DFT results

defect complex of an oxygen vacancy and an added fluorine atom near the a-Al$_2$O$_3$/a-InGaZnO$_4$ heterointerface (2.5 angstroms inside the InGaZnO$_4$ (amorphous) from interface 2) was studied in HSE06 (remark: one site in one model; a nearby site is lower; a lower state of another sort isn't counted; a lower structure may be missing; not checked against measurements), where its binding energy (positive if bound) relative to interstitial F 6.3 Å into the amorphous InGaZnO4 (Fermi level at the VBM of amorphous InGaZnO4) equals 1.77 eV.